DFT results

formula  symmetry  case  functional  remark  result
Sn2GeSi5  P-42m, no. 111  -  DFT-PBEsol  -  volume per atom 23.6 Å³/atom
Cu2ZnSiSeSTe2  Cm, no. 8  -  DFT-HSE06  -  volume per atom 23.3 Å³/atom
Fe2Co3Ge  P-3m1, no. 164  -1% uniaxial strain parallel to [0001]  PBEsol+DMFT  -  long-time d-shell moment in the paramagnet (maximum over sites) 2.569 Bohr magnetons; maximum equal-time d-shell moment 2.772 Bohr magnetons
Sn2CuO2Cl2  C2/m, no. 12  -  rVV10  without LO-TO splitting  highest optical phonon frequency at Γ 487 cm^-1
NaBiSeTe  R3m  -  mBEEF  -  volume per atom 29.5 Å³/atom
SrLaTi2O6  I-42m, no. 121  -  DFT-HSE06  -  computed band gap E_g 0.00 eV
TaWNb  Amm2  -  DFT-r2SCAN  -  λ_e-ph 0.641; electron mean free path λ (300 K) 6.032 nm
TiPt5  Cmmm, no. 65  -  MS-B86bl  -  computed band gap E_g 0.00 eV